{"compound": "CaIn2GaSn", "space_group": "Cmcm", "method": "r2SCAN meta-GGA", "unscreened plasma energy of free electrons [eV]": 5.78, "least unscreened plasma energy over polarisations [eV]": 4.88, "lowest plasmon [eV]": 12.24, "plasmonic quality −ε1/ε2 at 633 nm": 1.1, "sunlight absorbed by an opaque piece [%]": 19, "daylight through a 10 nm film [%]": 16}
{"compound": "Rb₂AuCdO", "space_group": "P2₁/m", "method": "r2SCAN+rVV10", "unscreened plasma energy of free electrons [eV]": 2.97, "least unscreened plasma energy over polarisations [eV]": 0.73, "lowest plasmon [eV]": 2.42, "width of clear window above plasmon [eV]": 0.00, "sunlight absorbed by an opaque piece [%]": 64, "daylight through a 10 nm film [%]": 73}
{"compound": "TiCoNiSn", "space_group": "F4̄3m", "method": "r2SCAN meta-GGA", "unscreened plasma energy of free electrons [eV]": 1.71, "lowest plasmon [eV]": 15.45, "sunlight absorbed by an opaque piece [%]": 49, "daylight through a 10 nm film [%]": 27, "mean interband ε2 from 800 to 2500 nm": 36}
{"compound": "Pd2ZrSb", "space_group": "P63/mmc", "method": "r2SCAN meta-GGA", "unscreened plasma energy of free electrons [eV]": 3.56, "least unscreened plasma energy over polarisations [eV]": 1.97, "lowest plasmon [eV]": 13.38, "sunlight absorbed by an opaque piece [%]": 50, "daylight through a 10 nm film [%]": 27, "width of hyperbolic range [eV]": 0.04}